Simulation summary

[PET-OMat-S (machine-learned potential)] Ti2Co3NiSi3Ge in P1: shear modulus (Hill average) = 64.59 GPa, Young's modulus (Hill average) = 171.5 GPa, highest zone-centre vibration of the computed cell = 514.9 cm⁻¹, energy of mixing from Ti2Co3NiSi4 and Ti2Co3NiGe4 in the C222 structure = 1.979 meV/atom, Poisson's ratio (Hill average) = 0.328, longitudinal speed of sound in a polycrystal = 6.396 km/s
[PET-OMAD-S (machine-learned potential)] Hf2ZrZnP in Cmc21: shear modulus (Hill average) = 49.83 GPa, Young's modulus (Hill average) = 130.8 GPa, highest zone-centre vibration of the computed cell = 435.7 cm⁻¹, energy of mixing from Zr3ZnP and Hf3ZnP in the Cmcm structure = 0.212 meV/atom, Poisson's ratio (Hill average) = 0.312, longitudinal speed of sound in a polycrystal = 4.368 km/s
[HSE06] ordered Mg0.5Hg0.5O in R-3m: shear modulus (Hill average) = 30.71 GPa, Young's modulus (Hill average) = 83.77 GPa, elastic constant C11 = 147.2 GPa, elastic constant C12 = 46.51 GPa, elastic constant C13 = 51.55 GPa, elastic constant C33 = 426.7 GPa
[HSE06] ordered Ga2SiTe0.5Se0.5 in I-4: shear modulus (Hill average) = 36.55 GPa, Young's modulus (Hill average) = 90.93 GPa, energy of mixing from Ga2SiTe and Ga2SiSe in the I-42d structure = 9.337 meV/atom, Poisson's ratio (Hill average) = 0.244, longitudinal speed of sound in a polycrystal = 4.856 km/s, transverse speed of sound in a polycrystal = 2.826 km/s
[MACE-MPA-0 (machine-learned potential)] Mg3La3PdIn2 in P-62m: shear modulus (Hill average) = 29.30 GPa, Young's modulus (Hill average) = 73.65 GPa, elastic constant C11 = 82.75 GPa, elastic constant C12 = 28.21 GPa, elastic constant C13 = 39.21 GPa, elastic constant C33 = 76.08 GPa
[PET-OMat-S (machine-learned potential)] CaRu2CP in Cmcm: shear modulus (Hill average) = 67.57 GPa, Young's modulus (Hill average) = 177.9 GPa, Poisson's ratio (Hill average) = 0.317, longitudinal speed of sound in a polycrystal = 6.291 km/s, transverse speed of sound in a polycrystal = 3.259 km/s, elastic Debye temperature = 441.5 K
[PET-OMat-S (machine-learned potential)] PtNi6 in R-3: shear modulus (Hill average) = 85.82 GPa, Young's modulus (Hill average) = 226.2 GPa, elastic constant C11 = 344.1 GPa, elastic constant C12 = 150.3 GPa, elastic constant C13 = 127.6 GPa, elastic constant C33 = 366.2 GPa
[MACE-MPA-0+D3(BJ) (machine-learned potential)] ordered HfSe0.5Te1.5 in P-3m1: shear modulus (Hill average) = 23.48 GPa, Young's modulus (Hill average) = 55.24 GPa, elastic constant C11 = 85.42 GPa, elastic constant C12 = 9.87 GPa, elastic constant C13 = 10.62 GPa, elastic constant C33 = 38.94 GPa
[PET-MAD-S 1.6 (machine-learned potential)] InAlS2 in Ima2: shear modulus (Hill average) = 21.01 GPa, Young's modulus (Hill average) = 52.46 GPa, Poisson's ratio (Hill average) = 0.248, longitudinal speed of sound in a polycrystal = 4.213 km/s, transverse speed of sound in a polycrystal = 2.438 km/s, elastic Debye temperature = 278.6 K
[PET-OMat-S (machine-learned potential)] Ti3Pt2NiGe3 in P3m1: shear modulus (Hill average) = 63.42 GPa, Young's modulus (Hill average) = 166.2 GPa, elastic constant C11 = 237.4 GPa, elastic constant C12 = 106.3 GPa, elastic constant C13 = 93.80 GPa, elastic constant C33 = 253.5 GPa
[MACE-MPA-0+D3(BJ) (machine-learned potential)] Y2BiSbO6 in R3: shear modulus (Hill average) = 28.01 GPa, Young's modulus (Hill average) = 68.14 GPa, highest zone-centre vibration of the computed cell = 615.1 cm⁻¹, energy of mixing from YBiO3 and YSbO3 in the R3c structure = 15.84 meV/atom, Poisson's ratio (Hill average) = 0.216, longitudinal speed of sound in a polycrystal = 3.559 km/s
[PBEsol] MgAg2SiTe2S2 in C2: shear modulus (Hill average) = 14.66 GPa, Young's modulus (Hill average) = 40.22 GPa, highest zone-centre vibration of the computed cell = 475.9 cm⁻¹, energy of mixing from MgAg2SiTe4 and MgAg2SiS4 in the I-42m structure = 20.00 meV/atom, Poisson's ratio (Hill average) = 0.372, longitudinal speed of sound in a polycrystal = 3.860 km/s